Calculated properties

When an O atom (bonded to 2 In and 2 Zn; 3.92 Å from the defect) at an O vacancy with one H 3.1 Å away (charge -1; as H on metal; the missing O was bonded to 2 Ga and 1 Zn; the metals nearest to the vacant site are In at 1.8 Å, Zn at 2.1 Å, Ga at 2.7 Å, In at 3.0 Å and Ga at 3.1 Å) in amorphous In-Ga-Zn-O (In:Ga:Zn = 1:1:2) is calculated with r²SCAN (remark: not checked against measurements; a learned potential made the glass; it may ionize in a larger cell; metals trap two of the electrons, and in HSE06 such forms are almost never as stable as charge +1; without the cell's charged background, about 0.2 eV higher per unit of positive charge; with the core hole its sign may differ), the initial-state contribution to the O 1s binding energy shift from the average over O atoms in the defect-free film is -0.29 eV and the initial-state ΔBE(O 1s) vs. the same atom without the defect is -0.42 eV. When an O atom (bonded to 2 Ga and 2 Zn; 3.98 Å from the defect) at an O vacancy with one H 2.8 Å away (charge -1; as H on metal; the missing O was bonded to 2 Ga and 1 Zn; the metals nearest to the vacant site are Ga at 1.5 Å, Zn at 1.9 Å, Ga at 2.1 Å, Zn at 3.3 Å and Ga at 3.4 Å) in amorphous Ga-Zn oxide (Ga:Zn = 1:1) is calculated with r²SCAN (remark: not checked against measurements; a learned potential made the glass; metals trap two of the electrons; without the cell's charged background, about 0.2 eV higher per unit of positive charge; with the core hole its sign may differ), the initial-state contribution to the O 1s binding energy shift from the average over O atoms in the defect-free film is -0.44 eV and the initial-state ΔBE(O 1s) vs. the same atom without the defect is -0.01 eV. We ran r²SCAN on an O atom (bonded to 4 In; 3.09 Å from the defect) at interstitial H (charge -1; as a hydroxyl; nearest metals In at 2.7 Å, In at 2.7 Å, In at 2.9 Å, In at 3.3 Å and In at 3.3 Å) in indium zinc oxide (amorphous, 5 In per 1 Zn) (remark: not checked against measurements; a learned potential made the glass; metals trap two of the electrons, and in HSE06 such forms are almost never as stable as charge +1; includes a lasting rearrangement of the glass; without the cell's charged background, about 0.2 eV higher per unit of positive charge; with the core hole its sign may differ) and found that its initial-state contribution to the O 1s binding energy shift from the average over O atoms in the defect-free film is -0.17 eV and its initial-state ΔBE(O 1s) vs. the same atom without the defect is 0.04 eV. When an O atom (bonded to 1 In and 2 Ga; 2.62 Å from the defect) at interstitial H (charge +1; as a hydroxyl; nearest metals Ga at 2.3 Å, In at 2.7 Å, Ga at 3.1 Å, In at 3.3 Å and Ga at 3.3 Å) in indium gallium oxide (amorphous, 1 In per 2 Ga) is calculated with r²SCAN (remark: not checked against measurements; a learned potential made the glass; without the cell's charged background, about 0.2 eV higher per unit of positive charge; with the core hole its sign may differ), the initial-state contribution to the O 1s binding energy shift from the average over O atoms in the defect-free film is 0.07 eV and the initial-state ΔBE(O 1s) vs. the same atom without the defect is 0.01 eV. When an O atom (bonded to 2 Ga and 1 Zn; 2.92 Å from the defect) at interstitial H (charge -1; as H on metal; nearest metals Ga at 1.6 Å, Zn at 1.9 Å, Ga at 3.0 Å, Ga at 3.3 Å and Ga at 3.6 Å) in gallium zinc oxide (amorphous, 2 Ga per 1 Zn) is calculated with r²SCAN (remark: not checked against measurements; a learned potential made the glass; usually not the lowest form at this charge; includes a lasting rearrangement of the glass; without the cell's charged background, about 0.2 eV higher per unit of positive charge; with the core hole its sign may differ), the initial-state contribution to the O 1s binding energy shift from the average over O atoms in the defect-free film is 0.06 eV and the initial-state ΔBE(O 1s) vs. the same atom without the defect is 0.17 eV. When an O atom (bonded to 1 In and 3 Zn; 2.94 Å from the defect) at an O vacancy (charge +2; the missing O was bonded to 2 In and 1 Zn; nearest metals In at 2.3 Å, Zn at 2.4 Å, In at 2.6 Å, Zn at 2.9 Å and In at 3.1 Å) in amorphous In-Ga-Zn oxide (In:Ga:Zn = 4:1:1) is calculated with r²SCAN (remark: not checked against measurements; a learned potential made the glass; without the cell's charged background, about 0.2 eV higher per unit of positive charge; with the core hole its sign may differ), the initial-state contribution to the O 1s binding energy shift from the average over O atoms in the defect-free film is 0.28 eV and the initial-state ΔBE(O 1s) vs. the same atom without the defect is 0.38 eV. When an O atom (bonded to 2 In and 2 Ga; 3.47 Å from the defect) at an O vacancy with one H 3.9 Å away (charge -1; as H on metal; the missing O was bonded to 1 In, 2 Ga and 1 Zn; the metals nearest to the vacant site are Ga at 1.8 Å, In at 2.0 Å, In at 2.2 Å, Zn at 2.5 Å and In at 3.2 Å) in amorphous In-Ga-Zn oxide (In:Ga:Zn = 1:2:1) is calculated with r²SCAN (remark: not checked against measurements; a learned potential made the glass; the structure isn't a minimum in HSE06; metals trap two of the electrons, and in HSE06 such forms are almost never as stable as charge +1; without the cell's charged background, about 0.2 eV higher per unit of positive charge; with the core hole its sign may differ), the initial-state contribution to the O 1s binding energy shift from the average over O atoms in the defect-free film is -0.26 eV and the initial-state ΔBE(O 1s) vs. the same atom without the defect is -0.22 eV. When an O atom (bonded to 1 In and 2 Ga; 3.67 Å from the defect) at interstitial H (charge +1; as a hydroxyl; nearest metals Ga at 2.5 Å, Ga at 2.5 Å, In at 2.8 Å, In at 2.8 Å and Ga at 3.2 Å) in InGaZnO₄ in the amorphous phase is calculated with r²SCAN (remark: not checked against measurements; a learned potential made the glass; includes a lasting rearrangement of the glass; without the cell's charged background, about 0.2 eV higher per unit of positive charge; with the core hole its sign may differ), the initial-state contribution to the O 1s binding energy shift from the average over O atoms in the defect-free film is -0.32 eV and the initial-state ΔBE(O 1s) vs. the same atom without the defect is -0.36 eV. When an O atom (bonded to 3 Ga; 3.58 Å from the defect) at an O vacancy holding one H (charge -1; as H on metal; the missing O was bonded to 3 Ga; nearest metals Ga at 1.8 Å, Ga at 1.8 Å, Ga at 2.0 Å, Ga at 3.3 Å and Ga at 3.6 Å) in indium gallium oxide (amorphous, 1 In per 5 Ga) is calculated with r²SCAN (remark: not checked against measurements; a learned potential made the glass; metals trap two of the electrons, and in HSE06 such forms are almost never as stable as charge +1; without the cell's charged background, about 0.2 eV higher per unit of positive charge; with the core hole its sign may differ), the initial-state contribution to the O 1s binding energy shift from the average over O atoms in the defect-free film is 0.24 eV and the initial-state ΔBE(O 1s) vs. the same atom without the defect is -0.38 eV. We ran r²SCAN on an O atom (bonded to 4 In; 2.68 Å from the defect) at an O vacancy (charge +2; the missing O was bonded to 2 In, 1 Ga and 1 Zn; nearest metals In at 2.0 Å, Ga at 2.1 Å, In at 2.6 Å, Zn at 2.8 Å and Zn at 3.2 Å) in amorphous In-Ga-Zn oxide (In:Ga:Zn = 3:1:2) (remark: not checked against measurements; a learned potential made the glass; includes a lasting rearrangement of the glass; without the cell's charged background, about 0.2 eV higher per unit of positive charge; with the core hole its sign may differ) and found that its initial-state contribution to the O 1s binding energy shift from the average over O atoms in the defect-free film is 0.33 eV and its initial-state ΔBE(O 1s) vs. the same atom without the defect is 0.64 eV. We ran r²SCAN on an O atom (bonded to 2 Ga and 1 Zn; 3.05 Å from the defect) at interstitial H (charge +1; as a hydroxyl; nearest metals Ga at 2.3 Å, Zn at 2.4 Å, Ga at 2.4 Å, Ga at 2.6 Å and Zn at 2.7 Å) in amorphous Ga-Zn oxide (Ga:Zn = 1:2) (remark: not checked against measurements; a learned potential made the glass; without the cell's charged background, about 0.2 eV higher per unit of positive charge; with the core hole its sign may differ) and found that its initial-state contribution to the O 1s binding energy shift from the average over O atoms in the defect-free film is 0.28 eV and its initial-state ΔBE(O 1s) vs. the same atom without the defect is 0.09 eV. We ran r²SCAN on an O atom (bonded to 3 Ga; 2.73 Å from the defect) at an O vacancy holding one H (charge +1; as H on metal; the missing O was bonded to 3 Ga; nearest metals Ga at 1.8 Å, Ga at 1.8 Å, Ga at 2.0 Å, Zn at 2.9 Å and Ga at 3.0 Å) in amorphous Ga-Zn oxide (Ga:Zn = 5:1) (remark: not checked against measurements; a learned potential made the glass; without the cell's charged background, about 0.2 eV higher per unit of positive charge; with the core hole its sign may differ) and found that its initial-state contribution to the O 1s binding energy shift from the average over O atoms in the defect-free film is 0.26 eV and its initial-state ΔBE(O 1s) vs. the same atom without the defect is 0.05 eV. When an O atom (bonded to 4 In; 3.89 Å from the defect) at an O vacancy (charge +2; the missing O was bonded to 4 In; nearest metals In at 2.2 Å, In at 2.4 Å, In at 2.5 Å, In at 2.8 Å and Zn at 3.3 Å) in amorphous In-Ga-Zn oxide (In:Ga:Zn = 3:1:1) is calculated with r²SCAN (remark: not checked against measurements; a learned potential made the glass; includes a lasting rearrangement of the glass; without the cell's charged background, about 0.2 eV higher per unit of positive charge; with the core hole its sign may differ), the initial-state contribution to the O 1s binding energy shift from the average over O atoms in the defect-free film is -0.09 eV and the initial-state ΔBE(O 1s) vs. the same atom without the defect is -0.07 eV. When an O atom (bonded to 4 In; 2.90 Å from the defect) at an O vacancy holding two H (charge 0; as two H on metals; the missing O was bonded to 2 In and 2 Zn; nearest metals Zn at 2.1 Å, In at 2.3 Å, In at 2.5 Å, In at 3.0 Å and Zn at 3.3 Å) in indium zinc oxide (amorphous, 2 In per 1 Zn) is calculated with r²SCAN (remark: not checked against measurements; a learned potential made the glass; includes a lasting rearrangement of the glass; with the core hole its sign may differ), the initial-state contribution to the O 1s binding energy shift from the average over O atoms in the defect-free film is 0.04 eV and the initial-state ΔBE(O 1s) vs. the same atom without the defect is 0.25 eV. When an O atom (bonded to 3 Ga; 2.76 Å from the defect) at interstitial H (charge -1; as H on metal; nearest metals Zn at 1.6 Å, Zn at 1.7 Å, Ga at 3.3 Å, Zn at 3.4 Å and Zn at 3.5 Å) in gallium zinc oxide (amorphous, 1 Ga per 5 Zn) is calculated with r²SCAN (remark: not checked against measurements; a learned potential made the glass; usually not the lowest form at this charge; includes a lasting rearrangement of the glass; without the cell's charged background, about 0.2 eV higher per unit of positive charge; with the core hole its sign may differ), the initial-state contribution to the O 1s binding energy shift from the average over O atoms in the defect-free film is 0.51 eV and the initial-state ΔBE(O 1s) vs. the same atom without the defect is 0.22 eV. When an O atom (bonded to 1 In and 2 Ga; to 2 In and 2 Ga without the defect; 2.91 Å from the defect) at interstitial H (charge -1; as a hydroxyl; nearest metals Ga at 2.3 Å, Ga at 2.6 Å, In at 2.6 Å, Ga at 2.6 Å and In at 2.7 Å) in indium gallium oxide (amorphous, 1 In per 1 Ga) is calculated with r²SCAN (remark: not checked against measurements; a learned potential made the glass; metals trap two of the electrons, and in HSE06 such forms are almost never as stable as charge +1; includes a lasting rearrangement of the glass; without the cell's charged background, about 0.2 eV higher per unit of positive charge; with the core hole its sign may differ), the initial-state contribution to the O 1s binding energy shift from the average over O atoms in the defect-free film is 0.22 eV and the initial-state ΔBE(O 1s) vs. the same atom without the defect is -0.36 eV. When an O atom (bonded to 1 In, 1 Ga and 2 Zn; 2.78 Å from the defect) at interstitial H (charge -1; as H on metal; nearest metals Ga at 1.6 Å, Zn at 2.3 Å, Zn at 2.4 Å, Ga at 2.7 Å and Zn at 3.1 Å) in amorphous In-Ga-Zn-O (In:Ga:Zn = 1:3:2) is calculated with r²SCAN (remark: not checked against measurements; a learned potential made the glass; usually not the lowest form at this charge; without the cell's charged background, about 0.2 eV higher per unit of positive charge; with the core hole its sign may differ), the initial-state contribution to the O 1s binding energy shift from the average over O atoms in the defect-free film is 0.38 eV and the initial-state ΔBE(O 1s) vs. the same atom without the defect is -0.19 eV. When an O atom (bonded to 2 In, 1 Ga and 1 Zn; 2.80 Å from the defect) at an O vacancy (charge 0; the missing O was bonded to 1 In, 1 Ga and 1 Zn; nearest metals Zn at 1.5 Å, Ga at 1.7 Å, In at 2.5 Å, In at 3.1 Å and Ga at 3.4 Å) in amorphous In-Ga-Zn-O (In:Ga:Zn = 3:2:1) is calculated with r²SCAN (remark: not checked against measurements; a learned potential made the glass; with the core hole its sign may differ), the initial-state contribution to the O 1s binding energy shift from the average over O atoms in the defect-free film is 0.60 eV and the initial-state ΔBE(O 1s) vs. the same atom without the defect is 0.14 eV. We ran r²SCAN on an O atom (bonded to 2 In, 1 Ga and 1 Zn; 3.01 Å from the defect) at interstitial H (charge +1; as a hydroxyl; nearest metals Ga at 2.5 Å, In at 2.6 Å, In at 2.8 Å, In at 2.8 Å and In at 3.1 Å) in amorphous In-Ga-Zn-O (In:Ga:Zn = 2:3:1) (remark: not checked against measurements; a learned potential made the glass; without the cell's charged background, about 0.2 eV higher per unit of positive charge; with the core hole its sign may differ) and found that its initial-state contribution to the O 1s binding energy shift from the average over O atoms in the defect-free film is 0.21 eV and its initial-state ΔBE(O 1s) vs. the same atom without the defect is 0.17 eV. We ran r²SCAN on an O atom (bonded to 1 In and 3 Zn; 3.85 Å from the defect) at interstitial H (charge +1; as a hydroxyl; nearest metals Zn at 2.4 Å, Zn at 2.5 Å, In at 2.7 Å, In at 2.7 Å and Zn at 3.0 Å) in indium zinc oxide (amorphous, 1 In per 2 Zn) (remark: not checked against measurements; a learned potential made the glass; without the cell's charged background, about 0.2 eV higher per unit of positive charge; with the core hole its sign may differ) and found that its initial-state contribution to the O 1s binding energy shift from the average over O atoms in the defect-free film is 0.31 eV and its initial-state ΔBE(O 1s) vs. the same atom without the defect is 0.02 eV. We ran r²SCAN on an O atom (bonded to 4 In; 3.91 Å from the defect) at interstitial H (charge +1; as a hydroxyl; nearest metals Ga at 2.2 Å, In at 2.6 Å, In at 3.0 Å, Ga at 3.1 Å and In at 3.2 Å) in indium gallium oxide (amorphous, 3 In per 1 Ga) (remark: not checked against measurements; a learned potential made the glass; without the cell's charged background, about 0.2 eV higher per unit of positive charge; with the core hole its sign may differ) and found that its initial-state contribution to the O 1s binding energy shift from the average over O atoms in the defect-free film is 0.12 eV and its initial-state ΔBE(O 1s) vs. the same atom without the defect is 0.05 eV. We ran r²SCAN on an O atom (bonded to 4 Zn; 3.88 Å from the defect) at an O vacancy holding one H (charge -1; as H on metal; the missing O was bonded to 1 Ga and 2 Zn; nearest metals Ga at 1.8 Å, Zn at 1.9 Å, Zn at 2.5 Å, Ga at 2.9 Å and Zn at 3.4 Å) in amorphous In-Ga-Zn-O (In:Ga:Zn = 1:3:6) (remark: not checked against measurements; a learned potential made the glass; it may ionize in a larger cell; metals trap two of the electrons, and in HSE06 such forms are almost never as stable as charge +1; without the cell's charged background, about 0.2 eV higher per unit of positive charge; with the core hole its sign may differ) and found that its initial-state contribution to the O 1s binding energy shift from the average over O atoms in the defect-free film is -0.43 eV and its initial-state ΔBE(O 1s) vs. the same atom without the defect is -0.13 eV. We ran r²SCAN on an O vacancy holding two H (charge +2) in amorphous In-Ga-Zn-O (In:Ga:Zn = 10:1:1) (remark: not checked against measurements; a learned potential made the glass; without the cell's charged background, about 0.2 eV higher per unit of positive charge; with the core hole its sign may differ; some sites include a lasting rearrangement of the glass) and found that its initial-state O 1s binding energy shift (averaged over non-hydroxyl O within 4 Å of the defect, relative to the same atoms in the defect-free structure, mean of 7 sites) is 0.14 eV, its minimum over 7 defect sites of the mean initial-state O 1s core-level binding-energy shift of non-hydroxyl O atoms within 4 Å of the defect, relative to the same atoms without the defect is 0.04 eV and its defect-induced change in the average initial-state 1s binding energy of the same non-hydroxyl oxygen atoms within 4 Å of the defect (maximum across 7 sites) is 0.21 eV. When an O atom (bonded to 2 Ga and 2 Zn; 3.02 Å from the defect) at interstitial H (charge -1; as a hydroxyl; nearest metals Zn at 2.4 Å, Ga at 2.5 Å, In at 2.6 Å, Zn at 2.7 Å and Zn at 2.7 Å) in amorphous In-Ga-Zn-O (In:Ga:Zn = 1:4:1) is calculated with r²SCAN (remark: not checked against measurements; a learned potential made the glass; it may ionize in a larger cell; metals trap two of the electrons, and in HSE06 such forms are almost never as stable as charge +1; without the cell's charged background, about 0.2 eV higher per unit of positive charge; with the core hole its sign may differ), the initial-state contribution to the O 1s binding energy shift from the average over O atoms in the defect-free film is 0.19 eV and the initial-state ΔBE(O 1s) vs. the same atom without the defect is -0.16 eV. When an O atom (bonded to 2 In and 2 Zn; 2.90 Å from the defect) at an O vacancy with one H 2.5 Å away (charge -1; as H on metal; the missing O was bonded to 2 In, 1 Ga and 1 Zn; the metals nearest to the vacant site are In at 1.8 Å, In at 1.9 Å, In at 2.7 Å, In at 3.3 Å and Ga at 3.6 Å) in amorphous In-Ga-Zn oxide (In:Ga:Zn = 5:1:3) is calculated with r²SCAN (remark: not checked against measurements; a learned potential made the glass; it may ionize in a larger cell; metals trap two of the electrons, and in HSE06 such forms are almost never as stable as charge +1; without the cell's charged background, about 0.2 eV higher per unit of positive charge; with the core hole its sign may differ), the initial-state contribution to the O 1s binding energy shift from the average over O atoms in the defect-free film is -0.29 eV and the initial-state ΔBE(O 1s) vs. the same atom without the defect is -0.11 eV. We ran r²SCAN on an O atom (bonded to 1 In, 1 Ga and 1 Zn; 2.89 Å from the defect) (the higher in shift of 2 such) at an O vacancy (charge 0; the missing O was bonded to 4 Zn; nearest metals Zn at 1.6 Å, Zn at 1.6 Å, Zn at 1.7 Å, Zn at 2.1 Å and Ga at 3.5 Å) in amorphous In-Ga-Zn-O (In:Ga:Zn = 5:1:6) (remark: not checked against measurements; a learned potential made the glass; with the core hole its sign may differ) and found that its initial-state contribution to the O 1s binding energy shift from the average over O atoms in the defect-free film is 0.37 eV and its initial-state ΔBE(O 1s) vs. the same atom without the defect is -0.07 eV. We ran r²SCAN on an O atom (bonded to 3 Ga; 3.00 Å from the defect) at an O vacancy (charge +2; the missing O was bonded to 4 Ga; nearest metals Ga at 2.1 Å, Ga at 2.1 Å, Ga at 2.3 Å, Ga at 2.4 Å and Ga at 3.1 Å) in amorphous Ga2O3 (remark: not checked against measurements; a learned potential made the glass; without the cell's charged background, about 0.2 eV higher per unit of positive charge; with the core hole its sign may differ) and found that its initial-state contribution to the O 1s binding energy shift from the average over O atoms in the defect-free film is 0.29 eV and its initial-state ΔBE(O 1s) vs. the same atom without the defect is 0.34 eV. When an O atom (of a hydroxyl; neighbours In at 2.21 Å (which has 6 O), In at 2.24 Å (6 O), In at 2.25 Å (6 O); H at 0.969 Å; 0.97 Å from the defect) at two interstitial H from a split H2 (charge 0; as one H on metal and a hydroxyl; the metals nearest to either H are In at 1.7 Å, In at 2.7 Å, In at 2.8 Å, In at 2.9 Å and In at 3.2 Å) in In₂O₃ in the amorphous phase is calculated with r²SCAN (remark: not checked against measurements; a learned potential made the glass; includes a lasting rearrangement of the glass; with the core hole its sign may differ), the initial-state contribution to the O 1s binding energy shift from the average over O atoms in the defect-free film is 1.17 eV and the initial-state ΔBE(O 1s) vs. the same atom without the defect is 1.37 eV.